1. GaAl2B2N5 (Imm2), Si substituting for Ga, 1 in 5: hybrid DFT (HSE06) theoretical gap between the highest occupied and lowest unoccupied levels 0.000 eV
2. CuPN<sub>2</sub> (I-42d), Cr<sub>P</sub>, 1-in-8 replacement: DFT-PBEsol theoretical gap between the highest occupied and lowest unoccupied levels 0.126 eV
3. Cd<sub>7</sub>S<sub>2</sub>Se<sub>3</sub>Te<sub>2</sub> (Cm), Bi<sub>Te</sub> (site 1 of 2), 1-in-6 replacement: DFT (r2SCAN) theoretical gap between the highest occupied and lowest unoccupied levels 0.000 eV
4. In<sub>2</sub>Ga<sub>4</sub>PAs<sub>5</sub> (P3m1), neutral As<sub>Ga</sub> (site 3 of 4), cell size N<sub>atoms</sub> = 36: hybrid DFT (HSE06) theoretical gap between the highest occupied and lowest unoccupied levels 0.325 eV, net magnetic moment of the simulation cell (spin only) 0.000 μB, largest single-site spin moment (m<sub>max</sub>) 0.000 μB
5. Mg2YBiO6 (R3), Sn substituting for Bi, 1 in 4: DFT-PBEsol theoretical gap between the highest occupied and lowest unoccupied levels 0.000 eV
6. Cd3Zn4O7 (Cm), Ga substituting for Zn (site 1 of 4), 1 in 12: hybrid DFT (HSE06) theoretical gap between the highest occupied and lowest unoccupied levels 0.000 eV
7. ordered In<sub>0.625</sub>Ga<sub>0.375</sub>As (P3m1), neutral As<sub>Ga</sub>, cell size N<sub>atoms</sub> = 32: DFT-PBEsol theoretical gap between the highest occupied and lowest unoccupied levels 0.000 eV
8. Ti<sub>3</sub>Si<sub>4</sub>C<sub>7</sub> (R3m), Ge<sub>C</sub> (site 3 of 7), x_Ge = 14.3%: hybrid DFT (HSE06) theoretical gap between the highest occupied and lowest unoccupied levels 0.000 eV
9. ordered In<sub>0.625</sub>Ga<sub>0.125</sub>Al<sub>0.25</sub>As (Pm), neutral V<sub>In</sub> (site 1 of 5), cell size N<sub>atoms</sub> = 32: DFT-PBEsol theoretical gap between the highest occupied and lowest unoccupied levels 0.000 eV
10. TiVO<sub>4</sub> (P-1): hybrid DFT (HSE06) theoretical gap between the highest occupied and lowest unoccupied levels 2.710 eV, largest single-site spin moment (m<sub>max</sub>) 0.782 μB
11. ordered Ga<sub>0.75</sub>Al<sub>0.25</sub>P<sub>0.5</sub>Sb<sub>0.5</sub> (Pm), neutral V<sub>Sb</sub> (next to 1 Al and 3 Ga), cell size N<sub>atoms</sub> = 32: DFT (LDA) (remark: doubtful: the moment doesn't fit the electron count, so bands are partly filled on this k-mesh) theoretical gap between the highest occupied and lowest unoccupied levels 0.000 eV
12. K2CrOF5 (Cmcm), S substituting for F (site 2 of 3), 5% S: DFT-PBEsol theoretical gap between the highest occupied and lowest unoccupied levels 0.153 eV